| Compound | Symmetry | System | Functional | Result |
|---|---|---|---|---|
| Ag2Sc | I4/mmm | - | LDA | electronic density of states near the Fermi level (within about 0.2 eV) 0.421 states/eV per atom; ⟨v_F⟩ 5.008 10⁵ m/s |
| VNbO4 | P21/c | (010) surface, 7.1 Å film | PBEsol | electronic density of states near the Fermi level (within about 0.2 eV) 0.556 states/eV per atom; degree of spin polarisation around E_F 67.18 %; maximum spin magnetic moment on a single atom 1.224 Bohr magnetons |
| L10 NiFe | P4/mmm | (110) surface, 8.8 Å film | PBEsol | electronic density of states near the Fermi level (within about 0.2 eV) 0.875 states/eV per atom; degree of spin polarisation around E_F -58.57 %; maximum spin magnetic moment on a single atom 2.902 Bohr magnetons |
| CTaW | P3m1 | - | PBEsol | electronic density of states near the Fermi level (within about 0.2 eV) 0.327 states/eV per atom; ⟨v_F⟩ 6.725 10⁵ m/s |
| CoFeNi2 | Pmmm | (110) slab, slab thickness = 6.0 Å | PBEsol | electronic density of states near the Fermi level (within about 0.2 eV) 1.002 states/eV per atom; degree of spin polarisation around E_F -73.03 %; maximum spin magnetic moment on a single atom 2.813 Bohr magnetons |
| Ge2MoSi4W2 | Fmm2 | - | r2SCAN | electronic density of states near the Fermi level (within about 0.2 eV) 0.077 states/eV per atom |
| PdNiGe2 | Pmn21 | (100) surface, 7.0 Å film | LDA | electronic density of states near the Fermi level (within about 0.2 eV) 0.470 states/eV per atom |
| Al2C2NbTi3 | P3m1 | (11-20) slab, slab thickness = 7.7 Å | r2SCAN | electronic density of states near the Fermi level (within about 0.2 eV) 0.608 states/eV per atom |